DFT results

compound  space group  method  result
Ba3Ir2Ga  P2_1/c  DFT-r2SCAN  electric field gradient Vzz at Ga -17.1 ×10²¹ V/m²; gallium electric field gradient (EFG) asymmetry parameter 0.02; abs(CQ) for Ga 70.6 MHz; highest Ga NQR frequency 35.3 MHz
Na2Tl2Se3  C2/m  r²SCAN+rVV10  electron effective mass at 21° from the normal to the ab plane 0.19 m0; electron effective mass along the b axis 1.0 m0; effective electron mass at 3° to the [10−1] direction 2.2 m0
PbAlIO6  P312  DFT-r2SCAN  bulk modulus divided by modulus of rigidity 2.09; longitudinal wave velocity 5.40 km/s; transverse wave speed cT 2.92 km/s; average sound velocity 3.26 km/s; T_Debye 408 K; κph,min 1.1 W/(m·K)
Ra2Fe2O5  P4/mmm  r²SCAN+U  electron DOS effective mass 0.82 m0; effective density of states in the conduction band at room temperature 1.8e+19 cm⁻³; spacing of the two lowest conduction bands in the spin channel of the CBM 0.81 eV; effective mass (holes) 1.9 m0; hole density-of-states effective mass 5.3 m0; valence-band effective DOS at room temperature 3e+20 cm⁻³
LiCuSnS3  P2_1/m  r²SCAN with spin–orbit coupling  valence-band spin splitting 0.00 meV; spin-splitting parameter α of the valence band 0.00 eV Å; CB spin splitting 0.00 meV; conduction-band spin-splitting constant α 0.00 eV Å
AmGeF7  P2_1  DFT-r2SCAN  calculated Eg 0.77 eV
TlAm2I6  P-31m  r²SCAN+rVV10  total DOS at the Fermi energy calculated with SOC 1.27 per eV per atom
NaSeO2  P2/c  DFT-HSE06  calculated Eg 2.68 eV